Simulation summary

[a model fitted to full electron-phonon transport (PBEsol, on bands fitted to HSE06's, with spin-orbit coupling)] tetragonal ordered In0.2Al0.8Sb (space group I-4), carriers: electrons: (S²σ)_max for electrons = 61 μW/(cm K²)
[a model fitted to full electron-phonon transport (PBEsol, on bands fitted to HSE06's, with spin-orbit coupling)] monoclinic ordered In0.4Al0.6Sb (space group C2), carriers: electrons (remark: not converged): (S²σ)_max for electrons = 110.0 μW/(cm K²)